Formula  Space group  Theory  Calculated bandgap energy [eV]
SrBi$_{5}$O$_{9}$  P1  r2SCAN+rVV10  0.8
ZnAlAsS  R3m  hybrid DFT (HSE06)  2.3